Within ωB97X-D3(BJ), gaseous Pt(O2CH)2 (name: bis(formato)platinum) is found to have a vibrational zero-point energy of 1.350 eV.

Within ωB97M-V//r2SCAN+rVV10, the reaction O-H* + WF6 → O-WF5* + HF on amorphous SiO2 with 4.1 OH per nm² (1.45 nm² cell) (remark: not checked against measurements; one patch of a glass that a learned potential made; the slab has a lower form) is found to have a reaction energy from the separated reactants to the adsorbed products of 0.01 eV, an energy of the separated products relative to the separated reactants of 0.08 eV and a by-product desorption energy of 0.07 eV.

Within RPBE//rev-vdW-DF2, Al(CH$_{3}$)$_{2}$(a) → Al(CH$_{3}$)(a) + CH$_{3}$(a) on the molybdenum (110) surface (remark: no saddle, as the path falls straight to the products) is found to have an activation energy along the proposed path, from the adsorbed reactant of 0.11 eV.

Within r2SCAN meta-GGA, ZrO$_{2}$ in the tetragonal P42/nmc structure with La replacing 6.25% of the cations, charge-balanced by vacancies on 1.56% of the O sites (epitaxial constraint: polar phase (001), biaxial strain -1%, orientation of lowest energy for this phase, 1 SQS, Zr$_{30}$La$_{2}$O$_{63}$) (remark: the same calculation in r2SCAN+rVV10 missed its lab check) is found to have a mean static dielectric constant at fixed strain of 53.1, a static ε$_{zz}$ at fixed strain, z along the film normal and the fourfold axis normal to z of 74.0, a smallest principal value of ε$_{r}$^S (static) of 20.5, a median principal value of the static relative permittivity tensor, constant strain of 60.1 and a largest principal static dielectric constant at fixed strain of 78.8.

Within HSE06 + transition-state theory with r2SCAN prefactors, oxygen vacancy in amorphous In–Zn–O (In:Zn = 1:1) (site average) (remark: a learned potential made the glass; not checked against measurements) is found to have a log10 of the vacancy hop rate (s⁻¹), lowest-barrier hop, charge state +2, 100 °C of 4.7, a log10 of the vacancy hop rate (s⁻¹), lowest-barrier hop, charge state +2, 250 °C of 6.9 and a log10 of the vacancy hop rate (s⁻¹), lowest-barrier hop, charge state +2, 400 °C of 8.3.

Within rev-vdW-DF2//r2SCAN+rVV10, the reaction GeH2* → GeH* + H* (decomposition of an adsorbed fragment; the group's H moves to a surface Si atom that is bonded to its site) bridging neighbouring atoms of two dimers in one row (Si and Si) on otherwise clean Si(001)-(2×1) surface (2.36 nm² slab cell) (remark: not checked against measurements) is found to have a reaction energy to the product, at the best site found of -0.94 eV.

Within r2SCAN+rVV10//rev-vdW-DF2, the splitting of surface-bound SiCl into adsorbed chlorine and silicon atoms on Ir(111) (remark: not checked against measurements) is found to have a reaction energy E$_{rxn}$, non-interacting separate adsorbates of 0.52 eV.

polar orthorhombic HfO$_{2}$ containing Zr on 75% of the cation sites in a planar arrangement, adjacent cation planes normal to the a axis being filled in turn (polarization flipped uniformly in a stress-free Zr$_{24}$Hf$_{8}$O$_{64}$ cell, polar layers and nonpolar spacers trading roles) was studied in r2SCAN meta-GGA (remark: the same calculation in r2SCAN+rVV10 missed its lab check; another path to the same state is lower; real films switch at far lower fields), where its E$_{c}$,int from the path's maximum slope, forward direction equals 13.8 MV/cm and its intrinsic switching field from the maximum slope of the energy path, backward equals 14.1 MV/cm.

A phosphorus-on-indium substitution in Al$_{7}$InN$_{8}$ (space group #8) (ordered alloy) was studied in HSE06 hybrid DFT (remark: a further charge may be stable), where its most positive stable charge equals 2 e and its minimum stable charge state equals 0.00 e.

Within CCSD(T)//ωB97X-D3(BJ), the gas-phase dissociative ionization e⁻ + TaEtCl2 → TaEtCl + Cl⁺ + 2 e⁻ (remark: not checked against measurements; a ground state's spin is unsure; spin-contaminated) is found to have a thermochemical threshold E$_{th}$(0 K) of 17.59 eV.

Within PBEsol on r2SCAN geometries, nickel in an interstitial position in ditantalum nitride (space group #162) (remark: not checked against measurements) is found to have a dissolution energy of Ni, referenced to bulk Ni of 3.24 eV.

An O atom (bonded to 2 In, 1 Ga and 1 Zn; 3.25 Å from the defect) at interstitial H (charge -1; as a hydroxyl; nearest metals Zn at 2.5 Å, In at 2.7 Å, Ga at 2.9 Å, In at 3.0 Å and In at 3.0 Å) in amorphous phase of InGaZnO$_{4}$ (270 K/ps quench) was studied in HSE06 on r2SCAN geometries (remark: such values missed their lab check; a learned potential made the glass; it may ionize in a larger cell; metals trap two of the electrons, and in HSE06 such forms are almost never as stable as charge +1), where its ¹⁷O C_Q equals -2.98 MHz.

the dissociation of adsorbed NHNH into adsorbed NHN and H on Ru(10$\bar{1}$1) was studied in harmonic transition-state theory on optB88-vdW//rev-vdW-DF2 (remark: the same calculation in rev-vdW-DF2 missed its lab check on barriers), where its log10 of the rate constant of the forward reaction in s⁻¹ at 200 °C equals 4.0, its log10 of the rate constant of the forward reaction in s⁻¹ at 300 °C equals 5.6, its log10 of the rate constant of the forward reaction in s⁻¹ at 400 °C equals 6.8, its log10 of the backward rate constant in site⁻¹ s⁻¹ at 300 °C and unit coverages equals 3.6 and its log10 of the reactive sticking coefficient at 300 °C equals 0.0.

The complex formed by an aluminum-on-hafnium substitution and hydrogen in an interstitial position in m-hafnium dioxide (charge 0, C1 symmetry, local vibrational mode: the highest of 2, mainly a stretch of O-H) was studied in HSE06 at r2SCAN's lattice, where its harm. freq. equals 3705 1/cm.

nitrogen interstitial at the coincident-site interface joining RhAl(110) to the O-terminated α-quartz-type SiO$_{2}$(0001) face (solute at the most stable interstitial site, one per 1.25 nm², 10:6 coincidence cell, 0° rotation, SiO$_{2}$ strained by 0.9% and -1.1%) was studied in r2SCAN meta-GGA (remark: not checked against measurements; an idealized interface, with no sites tried inside the SiO2; the partner has distorted), where its E$_{segr}$ vs interstitial solute in bulk RhAl (<0 = bound) equals -3.23 eV.

CO2 adsorbed on Sc/Si-terminated ScSi(010) (axes c < a < b) was studied in optB88-vdW//rev-vdW-DF2 (remark: the same calculation in rev-vdW-DF2 missed its lab check on binding energies; the program warned about an electronic state), where its adsorption Gibbs free energy ΔG$_{ads}$(T, p) at T = 200 °C and p = 10 Pa, harmonic approximation equals -1.23 eV, its adsorption Gibbs free energy ΔG$_{ads}$(T, p) at T = 300 °C and p = 10 Pa, harmonic approximation equals -0.98 eV and its adsorption Gibbs free energy ΔG$_{ads}$(T, p) at T = 400 °C and p = 10 Pa, harmonic approximation equals -0.73 eV.